| compound | symmetry | case | functional | lattice parameter a [Å] | unit-cell parameter c [Å] | density [g cm⁻³] | average distance from each atom to its closest neighbor [Å] | min. Pd–1NN distance [Å] | longest Pd–neighbour distance in the first coordination sphere [Å] |
|---|---|---|---|---|---|---|---|---|---|
| ZrPd₂O₆ | P-31m | +0.5% [1-100] uniaxial strain | r2SCAN | 5.110 | 4.516 | 6.524 | 2.003 | 1.989 | 1.991 |